First-principles data

Crystal & Space group & Case & Functional & Result \\
\hline
VMoN2 & Imm2 & - & DFT (PBEsol) & intrinsic resistivity at 300 K 12.4 uOhm cm \\
YGaN2 & P3m1, no. 156 & (11-20) plane strained biaxially by -1.5% & DFT (PBEsol) & volume per atom 14.4 A^3/atom \\